## 4H-SiC, diffusion of interstitial Ca, charge state +2
HSE06 hybrid DFT results
energy barrier for migration within the (0 0 1) plane: 2.74 eV

## bixbyite In2O3, diffusion of interstitial Br, charge state +1
RPA+ on HSE06's orbitals results
remark: this method missed its lab check
migration energy for three-dimensional diffusion: 1.18 eV

## InP (F-43m), N migration by the vacancy mechanism, zinc-blende, on P's site, paired with a vacancy of P, charge -1
HSE06 hybrid DFT results
migration barrier in all three dimensions: 2.02 eV
highest transition state energy for dopant hopping: 2.02 eV

## orthorhombic Si2N2O, diffusion of interstitial Mn, charge state 0, unpaired electrons: 3
HSE06 hybrid DFT results
remark: In HSE06 the form with 5 unpaired electrons is 0.12 eV lower, and its own barrier is 0.47 eV
ΔEm ([0 0 1] direction): 0.51 eV

## α-quartz SiO2, diffusion of interstitial Mg, charge state +2
r2SCAN meta-GGA results
remark: this method missed its lab check
barrier height for migration in the [0 0 1] direction: 0.12 eV

## wurtzite ZnO, diffusion of Zn-site Na via Zn vacancies, charge state -3
r2SCAN meta-GGA results
remark: The guest and the vacancy have formal charges of one sign, so they may repel, and be kept together only by the definition; this method missed its lab check
(0 0 1) in-plane migration barrier: 1.18 eV

## α-quartz GeO2, diffusion of interstitial Cr, charge state +3, unpaired electrons: 3
HSE06 hybrid DFT results
ΔEm ([0 0 1] direction): 0.66 eV

## β-Ga2O3, diffusion of interstitial Cr, charge state +3, unpaired electrons: 3
CCSD(T) embedded in RPA+ results
remark: In r2SCAN a form with the displaced host atom further from the guest, or the host further rearranged, lies up to 0.3 eV below the lowest compact form; By the program's test, r2SCAN's top is a crossing of two electronic states, and not a smooth saddle; this method missed its lab check
barrier height for migration in the [0 0 1] direction: 1.43 eV

## wurtzite AlN, diffusion of interstitial H, charge state -1
r2SCAN meta-GGA results
remark: this method missed its lab check
barrier height for migration in the [0 0 1] direction: 1.89 eV

## GaSb (F-43m), Ag migration by the interstitial mechanism, zinc-blende, charge +1
HSE06 hybrid DFT results
migration barrier in all three dimensions: 0.28 eV

## monoclinic HfO2, diffusion of interstitial Ti, charge state +4
RPA+ on r²SCAN's orbitals results
remark: this method missed its lab check
barrier height for migration in the [1 0 1] direction: 2.42 eV

## bcc Ta, diffusion of Ta-site Mg via Ta vacancies
r2SCAN meta-GGA results
migration barrier in all three dimensions: 0.83 eV
highest transition state energy for dopant hopping: 0.56 eV
diffusion activation energy: 3.66 eV
energy required to form a vacancy: 3.05 eV
E_bind of the vacancy-impurity complex (attractive if > 0): 0.22 eV

## bixbyite Y2O3, diffusion of interstitial H, charge state +1
RPA+ on r²SCAN's orbitals results
remark: this method missed its lab check
migration energy for three-dimensional diffusion: 1.04 eV

## Ca3SiO (Imma), Ca migration by the interstitial mechanism, charge: 2, path: the easiest
r²SCAN on a learned potential's paths results
migration energy ΔEm: 0.26 eV

## zinc-blende BAs, diffusion of interstitial W, charge state 0
CCSD(T) embedded in RPA+ results
remark: In r2SCAN the search met a form with two or more host atoms on other elements' sites, 2.8 eV under the path's top; r2SCAN's value in the smaller cell, where this and the later corrections are taken, differs from the larger cell's by 0.29 eV; The region's orbitals weren't clearly set apart from the rest in both structures, so the two regions may not be alike; The program warned of embedding_orbital_count_uncertain; this method missed its lab check
migration energy for three-dimensional diffusion: 3.43 eV

## bulk 2H-WS2, diffusion of interstitial Sb, charge state 0, unpaired electrons: 1
r2SCAN meta-GGA results
remark: r2SCAN's barrier changed by -0.34 eV from the smaller supercell to the larger, so it may not be converged in the cell's size
energy barrier for migration within the (0 0 1) plane: 0.60 eV

## AgGaTe2 (I-42d), diffusion of interstitial Ag, ion charge: 1, path: the easiest
HSE06 on a learned potential's paths results
migration energy ΔEm: 0.17 eV

## InGaAs2, Pd migration by the interstitial mechanism, ordered zinc-blende, charge 0
RPA+ on HSE06's orbitals results
remark: The program warned of gap_may_close
(0 0 1) in-plane migration barrier: 0.20 eV

## hexagonal BN, diffusion of interstitial F, charge state -1
RPA+ on HSE06's orbitals results
remark: this method missed its lab check
(0 0 1) in-plane migration barrier: 0.50 eV

## garnet Y3Al5O12, diffusion of interstitial Ru, charge state +4, unpaired electrons: 2
r2SCAN meta-GGA results
remark: In r2SCAN a form with the displaced host atom further from the guest, or the host further rearranged, lies up to 0.2 eV below the lowest compact form
migration barrier in all three dimensions: 1.58 eV

## diamond-cubic C, diffusion of interstitial Hf, charge state 0
r2SCAN meta-GGA results
migration energy for three-dimensional diffusion: 3.27 eV

## kusachiite (Bi2CuO4), O diffusion via vacancies, ion charge: -2, path: the easiest
HSE06 on a learned potential's paths results
migration energy ΔEm: 0.63 eV

## monoclinic ZrO2, diffusion of interstitial Sb, charge state -1
RPA+ on r²SCAN's orbitals results
remark: this method missed its lab check
(1 0 0) in-plane migration barrier: 1.74 eV

## zinc-blende CdTe, diffusion of interstitial In, charge state +1
RPA+ on HSE06's orbitals results
remark: this method missed its lab check
migration energy for three-dimensional diffusion: 0.78 eV

## orthorhombic LaInO3 (Pnma), O migration by the vacancy mechanism, charge: -2, path: the easiest
r²SCAN on a learned potential's paths results
migration energy ΔEm: 0.54 eV

## InGaZnO4 (P2/m), Fe migration by the interstitial mechanism, ordered crystalline, charge +3, unpaired electrons: 5
r2SCAN meta-GGA results
ΔEm ([0 1 0] direction): 1.21 eV
diffusion barrier in the (0 0 1) plane (upper limit): 1.75 eV

## Sc2O3 (Ia-3), F migration by the interstitial mechanism, bixbyite, charge -1
HSE06 hybrid DFT results
migration barrier in all three dimensions: 2.12 eV

## zinc-blende ZnTe, diffusion of Te-site Se via Te vacancies, charge state 0
HSE06 hybrid DFT results
migration barrier in all three dimensions: 2.10 eV
highest transition state energy for dopant hopping: 1.77 eV

## WSe2 (P63/mmc), Zn migration by the interstitial mechanism, bulk 2H, charge +2
r2SCAN meta-GGA results
energy barrier for migration within the (0 0 1) plane: 0.55 eV

## θ-Al2O3, diffusion of interstitial F, charge state -1
HSE06 hybrid DFT results
remark: this method missed its lab check
barrier height for migration in the [0 1 0] direction: 0.68 eV

## ordered ZnTe0.75Se0.25 (P-43m), diffusion of interstitial Se, path: the easiest
r²SCAN+rVV10 on a learned potential's paths results
migration energy ΔEm: 0.78 eV

## MoS2 (P63/mmc), Zn migration by the interstitial mechanism, bulk 2H, charge +2
HSE06 hybrid DFT results
energy barrier for migration within the (0 0 1) plane: 0.44 eV